DFT results

Q: What does r2SCAN+rVV10 give for Be2GeS4 (space group I-42m, #121)?
A: The net spin moment is 0.0 μB/atom.

Q: What does r2SCAN meta-GGA give for the (2-1-12) face of BaGeTeO6 (space group P312, #149)?
A: The surface energy is 0.9 J m-2.

Task: estimate the r2SCAN meta-GGA result for ScO2H (space group R-3m).
Answer: formation enthalpy -2.7 eV atom⁻¹
As measured, ScO2H (orthorhombic) has a formation enthalpy of -2.8328 eV/atom (298 K).

Task: estimate the r2SCAN meta-GGA result for ScCoAlSi (space group Cmc21).
Answer: r2SCAN resistivity of a square wire of width 8 nm at 300 K 22.3 μΩ·cm

Q: What does r2SCAN meta-GGA give for VH2 (space group I4/mmm, #139)?
A: The formation enthalpy is -0.3 eV atom⁻¹.

Q: What does HSE06 hybrid DFT give for MgBeMn2Al4Mo3O16 (space group P3m1)?
A: The largest atom-resolved magnetic moment is 3.94 Bohr magnetons and the energy advantage of parallel spin alignment over the best alternative arrangement is -3 meV per magnetic atom.

Q: What does r2SCAN, from the optical spectrum give for BaAg5 (space group P6/mmm, #191)?
A: The Drude plasma frequency is 5.15 eV.

Q: What does r2SCAN+rVV10 give for rhombohedral BN?
A: The modulus of rigidity is 102 GPa and the Young's modulus of elasticity is 248 GPa.
Experiment gives BN (cubic, F-43m) a shear modulus of 409 GPa. Experiment gives BN (hexagonal, P63/mmc) a Young's modulus of 85.495 GPa (ceramic, 298 K, hot-pressed, parallel to pressing).

Q: What does r2SCAN+rVV10 give for the (01-12) face of As5Te4 (space group P-3m1, #164)?
A: The surface energy is 0.3 J m-2.

Task: estimate the r2SCAN+U result for Ni2P2O7 (space group Fdd2).
Answer: net spin moment 0.0 μB/atom

Task: estimate the r2SCAN meta-GGA result for Li19Cu2Zn3Si8 (space group P-6m2, #187).
Answer: mean imaginary relative permittivity ε″ due to interband transitions in the 800–2500 nm range 12.2, mean absorption cross section per unit volume of a small sphere in water at wavelengths from 700 to 1350 nm 9.3 μm² per μm³ and mean absorption cross section per unit volume of a small sphere in water at wavelengths from 400 to 700 nm 14.0 μm² per μm³

Q: What does the Bethe-Salpeter equation for an X-ray absorption spectrum (on r2SCAN's bands) give for CsLiAlF5 (space group Imma, #74)?
A: The Li K-edge XANES first-peak cross section (BSE) is 7.60 Mb.